Calculated properties

[PBEsol ΔSCF on r2SCAN+rVV10 geometries] clean Pt(111) surface, surface Pt atom (bonded to 9 Pt, and to N of the adsorbate; 0.2 Å above the adsorbate-free surface's top heavy atom; one of 2 alike) beside intact adsorbed SiMe2(NMe2)2, adsorbate coverage of 0.94 per nm² (remark: its lab check passed, but had no case like this): core-level Pt 4f7/2 binding energy (from the Fermi level, calibrated to one measured line) = 71.08 eV, core-level Pt 4f7/2 binding-energy shift (relative to the substrate's own line) = 0.02 eV
[TASK] O interstitial near the polar-face interfaces of SiO2 on 4H-SiC, model 3, 4H-SiC (0001) Si-face/SiO2, interface 1, 5.6 Å into the 4H-SiC, charge +2 bonded to 1 C and 2 Si, charge -2 bonded to 4 Si (remark: one site in one model; one charge is only metastable; a charge may be bound only by the small cell; the same calculation in HSE06 missed its lab check): transition level above valence band of 4H-SiC (0/-1) = 3.37 eV
[LAK on r2SCAN geometries] amorphous InGaZnO_x (In/Ga/Zn molar ratio 1/4/1), Ga atom (bonded to 5 O; to 4 O without the defect; 3.34 Å from the defect) at an O vacancy (charge 0; the missing O was bonded to 1 In and 2 Ga; nearest metals In at 1.2 Å, Ga at 1.6 Å, Ga at 3.2 Å, Ga at 3.3 Å and Ga at 3.4 Å) (remark: such values missed their lab check; a learned potential made the glass; includes a lasting rearrangement of the glass): quadrupole coupling C_Q of ⁷¹Ga = 18.7 MHz
[r2SCAN] nitrogen vacancy near the Al2SiO5/GaN(0001) interface, interface 2: N-polar GaN(000-1) against Al2SiO5, site 6.1 Å into GaN with 4 Ga neighbours (remark: one site in one model; a metastable level in HSE06; the same calculation in HSE06 missed its lab check): transition level above valence band of GaN (+2/+1) = 0.22 eV